Crystal & Case & Theory & Remark & Result \\
\hline
C at the coincidence interface of Rh(111) with O-terminated α-quartz SiO2(0001) & most stable interstitial site, one solute atom per 0.81 nm², matched at 13:4 surface cells, rotated by 13.9°, SiO2 strained by -1.5% and -1.5% & DFT-r2SCAN & not checked against measurements; an idealized interface, with no sites tried inside the SiO2 & E_seg relative to an interstitial site in bulk Rh (negative if bound) -0.79 eV \\
N at the Σ11 (113)[1-10] symmetric tilt grain boundary in fcc Rh & one solute atom per 0.84 nm² & DFT-PBEsol & the same calculation in r2SCAN missed its lab check & min E_seg vs. interstitial solute in bulk Rh (E_seg < 0: segregation favored) -0.44 eV \\
carbon at the coincidence-lattice interface between the (111) face of Rh and the (0001) face of Ti & areal solute density 1/1.00 nm⁻², commensurate 16:13 surface cells, θ = 13.9°, ε(Ti) = 1.6%, 1.6% & RPBE & not checked against measurements; an idealized interface, with no sites tried inside the Ti; a lower structure may exist & min E_seg vs. interstitial solute in bulk Rh (E_seg < 0: segregation favored) -0.49 eV \\
O at the coincidence interface of Rh(111) with Si-terminated 3C-SiC(111) & one solute atom per 0.75 nm², matched at 4:3 surface cells, rotated by 30°, SiC strained by 0.7% and 0.7% & DFT-r2SCAN & not checked against measurements; an idealized interface, with no sites tried inside the SiC & min E_seg vs. interstitial solute in bulk Rh (E_seg < 0: segregation favored) -1.93 eV \\
B at the coincidence interface of Rh(111) with Ta-terminated WC-type TaN(0001) & most stable interstitial site, one solute atom per 1.00 nm², matched at 16:13 surface cells, rotated by 13.9°, TaN strained by 1.5% and 1.5% & DFT-r2SCAN & not checked against measurements; an idealized interface, with no sites tried inside the TaN & E_seg relative to an interstitial site in bulk Rh (negative if bound) -0.27 eV \\
coherent Rh(111)/Ru(0001) interface doped with O & areal solute density 1/0.75 nm⁻², commensurate 1:1 surface cells, θ = 0°, ε(Ru) = -0.6%, -0.6% & RPBE & not checked against measurements; an idealized interface, with no sites tried inside the Ru & min E_seg vs. interstitial solute in bulk Rh (E_seg < 0: segregation favored) -0.23 eV \\
carbon at the coincidence-lattice interface of rhodium (111) with the titanium-terminated (111) face of TiN & one solute per 1.00 nm² of interface, lattice-matched at 16:13 surface cells with a 13.9° twist, mismatch strain of -0.4% and -0.4% taken up by TiN & DFT-PBEsol & not checked against measurements; an idealized interface, with no sites tried inside the TiN & min E_seg vs. interstitial solute in bulk Rh (E_seg < 0: segregation favored) -0.78 eV \\
H at the coincidence interface of Rh(111) with N-terminated wurtzite AlN(000-1) & one solute atom per 0.75 nm², matched at 4:3 surface cells, rotated by 30°, AlN strained by -0.1% and -0.1% & DFT-r2SCAN & not checked against measurements; an idealized interface, with no sites tried inside the AlN & min E_seg vs. interstitial solute in bulk Rh (E_seg < 0: segregation favored) -0.09 eV \\
O at the coincidence interface of Rh(111) with β-Si3N4(0001) & substituting for Rh on the interface plane, one solute atom per 1.56 nm², matched at 25:3 surface cells, rotated by 30°, Si3N4 strained by 2% and 2% & DFT-r2SCAN & not checked against measurements; an idealized interface, with no sites tried inside the Si3N4; the solute relaxes over 1 Å off that site & E_seg relative to an interstitial site in bulk Rh (negative if bound) -2.29 eV \\